Simulation summary

Calculations on LiF (lithium fluoride) with r²SCAN+rVV10 yield a shear modulus of 60 GPa and a Young's modulus of 145 GPa. As measured, it has a shear modulus of 48.82 GPa (rock salt, 295 K, adiabatic, Hill average from single-crystal constants, ultrasonic pulse) and a Young's modulus of 91 GPa.

With r²SCAN, we obtain for ScTaN [P4/nmm] a shear modulus of 97 GPa and a Young's modulus of 248 GPa.